r²SCAN+rVV10 run on K2CaNpTe4 in P2/m finished: calcium electric field gradient (Vzz) = 0.43 ×10²¹ V/m², EFG asymmetry parameter η at the Ca site = 0.15, Ca quadrupolar coupling constant CQ (absolute value) = 0.424 MHz, highest Ca NQR frequency = 0.091 MHz
r²SCAN run on CuAu6In in Amm2 finished: copper electric field gradient (Vzz) = 1.46 ×10²¹ V/m², EFG asymmetry parameter η at the Cu site = 0.41, Cu quadrupolar coupling constant CQ (absolute value) = 7.77 MHz, highest Cu NQR frequency = 3.99 MHz, indium electric field gradient (Vzz) = -1.39 ×10²¹ V/m², EFG asymmetry parameter η at the In site = 0.61